Calculated properties

Formula, Theory, Remark, Migration barrier of the pair of substitutional Al and a vacancy on Rh sites (along [001]) [eV], Migration barrier of the pair of substitutional Al and a vacancy on Rh sites (along [1-20]) [eV], Migration barrier of the Al interstitial or interstitialcy (along [001]) [eV], Migration barrier of the Al interstitial or interstitialcy (along [1-20]) [eV]
grain boundary diffusion of Al along the Σ5 (210)[001] symmetric tilt grain boundary in fcc Rh, r2SCAN, this method missed its lab check, 1.27, 1.54, 1.20, 1.70